DFT results

Q: What does DFT (r2SCAN) give for Cr2FeSrO8 (P-3m1) (+2% [11-20] uniaxial strain, lateral dimensions fixed)?
A: The theoretical electronic band gap is 0.00 eV.

Task: estimate the DFT (r2SCAN) result for Ga3ZnNi4La2 (P-4m2).
Answer: mean atomic volume 17.3 Å³/atom

Q: What does DFT (r2SCAN) give for MnRh (Pm-3m)?
A: The RI at 193 nm is 0.846.

Measurements on unstrained Sr2Nb2O7 (layered perovskite, Cmc21) find a band gap of 4.0 eV.
Task: estimate the hybrid DFT (HSE06) result for Sr2Nb2O7 (Cmc21) (-3% uniaxial strain along [100]).
Answer: theoretical smallest valence-to-conduction band gap at the same k-point 4.774 eV

Q: What does r2SCAN+D3(BJ) give for CH8N4O4S (P-1) (remark: doubtful)?
A: The CBM effective mass is 6.45 m_0.

Q: What does SevenNet-l3i5 (machine-learned potential) give for Co2CeBaO6 (P4/mmm)?
A: The stiffness matrix element C44 is 46.46 GPa, the VRH Poisson's ratio is 0.192, the longitudinal sound velocity v_l (polycrystalline) is 4.253 km/s, the transverse acoustic velocity v_T in polycrystalline form is 2.626 km/s and the elastic-constant Debye temperature T_D is 379.1 K.

Task: estimate the DFT (r2SCAN) result for CsFr3BrCl3 (Amm2).
Answer: theoretical smallest valence-to-conduction band gap at the same k-point 4.761 eV

Task: estimate the SOGGA result for Ba6Re2N6O (R-3) (+1.6% biaxial strain in the (0001) plane).
Answer: net spin moment 0.00 Bohr magnetons per atom